DFT results

SnSi3O8 (#71)
functional: r2SCAN+D3(BJ)
formation energy: -2.56 eV per atom